PBE0-D3(BJ)//ωB97X-D3(BJ) predicts that the gas-phase dissociative ionization e⁻ + CuCl(NMe3) → Cu(NMe3) + Cl⁺ + 2 e⁻ (remark: not checked against measurements) has a thermochemical threshold at 0 K of 17.89 eV.
r2SCAN-D4//ωB97X-D3(BJ) predicts that the gas-phase dissociative electron attachment e⁻ + HfCl3(NHMe) → HfCl2(NHMe)⁻ + Cl (remark: not checked against measurements) has a thermochemical threshold at 0 K of 4.61 eV.
PBE0-D3(BJ)//ωB97X-D3(BJ) predicts that the gas-phase dissociative electron attachment e⁻ + NbCl4(SMe) → NbCl4 + SMe⁻ (remark: not checked against measurements) has a thermochemical threshold at 0 K of 0.37 eV.
r2SCAN-D4//ωB97X-D3(BJ) predicts that the gas-phase ion-pair formation e⁻ + In(SiMe3)Cl2 → In(SiMe3)Cl⁺ (rearranged) + Cl⁻ + e⁻ (remark: not checked against measurements) has a thermochemical threshold at 0 K of 5.51 eV.
PBE0-D3(BJ)//ωB97X-D3(BJ) predicts that the gas-phase dissociative electron attachment e⁻ + WPhF5 → WF5 + Ph⁻ (remark: not checked against measurements) has a thermochemical threshold at 0 K of 1.55 eV.
CCSD(T)//ωB97X-D3(BJ) predicts that the gas-phase dissociative ionization e⁻ + GaMe2 → GaMe + CH3⁺ + 2 e⁻ (remark: not checked against measurements) has a thermochemical threshold at 0 K of 11.16 eV.
B2GP-PLYP-D3(BJ)//ωB97X-D3(BJ) gives the gas-phase dissociative electron attachment e⁻ + GeMe3(CH2tBu) → GeMe3⁻ + CH2tBu (remark: not checked against measurements) a thermochemical threshold at 0 K of 2.14 eV.
PBE0-D3(BJ)//ωB97X-D3(BJ) predicts that the gas-phase dissociative ionization e⁻ + MoOCl(NMe2) → MoO(NMe2) + Cl⁺ + 2 e⁻ (remark: not checked against measurements; a ground state's spin is unsure) has a thermochemical threshold at 0 K of 17.39 eV.
ωB97M-V//ωB97X-D3(BJ) gives the gas-phase dissociative ionization e⁻ + Rh(iPr-amd) → Rh + iPr-amd⁺ (rearranged) + 2 e⁻ (iPr-amd: N,N'-diisopropylacetamidinato) (remark: not checked against measurements; a ground state's spin is unsure; spin-contaminated; an atom's spin-orbit lowering may be too small) a thermochemical threshold at 0 K of 8.66 eV.
B2GP-PLYP-D3(BJ)//ωB97X-D3(BJ) gives the gas-phase dissociative ionization e⁻ + guan → CH3CHNC(N(CH3)2)NCH(CH3)2⁺ + CH3 + 2 e⁻ (parent molecule: the neutral radical of the N,N'-diisopropyl-2-dimethylamidoguanidinato ligand) (remark: not checked against measurements) a thermochemical threshold at 0 K of 8.01 eV.
CCSD(T)//ωB97X-D3(BJ) gives the gas-phase electron-impact dissociative ionization e + CHF<sub>2</sub>CN → CHFCN⁺ + F + 2e (parent molecule: difluoroacetonitrile) a thermochemical threshold at 0 K of 14.39 eV.
B2GP-PLYP-D3(BJ)//ωB97X-D3(BJ) gives the gas-phase dissociative electron attachment e⁻ + Ge(NMe2)2 → Ge(NMe2) + NMe2⁻ (remark: not checked against measurements) a thermochemical threshold at 0 K of 2.47 eV.
CCSD(T)//ωB97X-D3(BJ) gives the gas-phase dissociative electron attachment e⁻ + BCl(OMe) → BCl⁻ + OCH3 (remark: not checked against measurements) a thermochemical threshold at 0 K of 4.15 eV.
r2SCAN-D4//ωB97X-D3(BJ) predicts that the YCl<sub>2</sub>(CO) + Cl⁺ + 2e⁻ channel in the electron ionization of gas-phase YCl<sub>3</sub>(CO) (remark: not checked against measurements) has a thermochemical threshold at 0 K of 17.88 eV.
PBE0-D3(BJ)//ωB97X-D3(BJ) gives the electron-induced dipolar dissociation of gaseous SiH<sub>3</sub>(OAc) into SiH<sub>3</sub>⁺ and OAc⁻ (remark: not checked against measurements) a thermochemical threshold at 0 K of 9.77 eV.
ωB97M-V//ωB97X-D3(BJ) predicts that the gas-phase dissociative ionization e⁻ + Sc(OMe) → Sc⁺ + OCH3 + 2 e⁻ (remark: not checked against measurements; unsure, as CCSD(T) disagrees) has a thermochemical threshold at 0 K of 10.82 eV.
PBE0-D3(BJ)//ωB97X-D3(BJ) predicts that the polar dissociation of an isolated WClBr molecule to WBr⁺ and Cl⁻ by electron impact (remark: not checked against measurements; a ground state's spin is unsure) has a thermochemical threshold at 0 K of 8.81 eV.
ωB97M-V//ωB97X-D3(BJ) predicts that the gas-phase dissociative ionization e⁻ + Se(NMe2)2 → Se(NMe2)⁺ + NMe2 + 2 e⁻ (remark: not checked against measurements) has a thermochemical threshold at 0 K of 9.53 eV.
r2SCAN-D4//ωB97X-D3(BJ) gives the gas-phase dissociative electron attachment e⁻ + 1-C4F8 → C2F5 + C2F3⁻ (parent molecule: octafluoro-1-butene) (remark: not checked against measurements) a thermochemical threshold at 0 K of 2.14 eV.
PBE0-D3(BJ)//ωB97X-D3(BJ) predicts that the dissociation of an isolated SiClI molecule into SiI and Cl⁻ upon capture of a free electron (remark: not checked against measurements) has a thermochemical threshold at 0 K of 0.74 eV.
CCSD(T)//ωB97X-D3(BJ) predicts that the gas-phase ion-pair formation e⁻ + tmeda → (CH3)2NCH2CH2N(CH2)CH3⁺ + H⁻ + e⁻ (parent molecule: tetramethylethylenediamine) (remark: not checked against measurements) has a thermochemical threshold at 0 K of 8.26 eV.
B2GP-PLYP-D3(BJ)//ωB97X-D3(BJ) gives the gas-phase ion-pair formation e⁻ + ZnCl2(CO) → ZnCl2⁻ + CO⁺ + e⁻ (remark: not checked against measurements) a thermochemical threshold at 0 K of 13.11 eV.
r2SCAN-D4//ωB97X-D3(BJ) predicts that the gas-phase dissociative ionization e⁻ + LaMeCl2 → LaMeCl⁺ + Cl + 2 e⁻ (remark: not checked against measurements) has a thermochemical threshold at 0 K of 10.85 eV.
B2GP-PLYP-D3(BJ)//ωB97X-D3(BJ) gives the gas-phase dissociative electron attachment e⁻ + TaEtCl2 → TaCl2 + C2H5⁻ (remark: not checked against measurements; a ground state's spin is unsure) a thermochemical threshold at 0 K of 3.22 eV.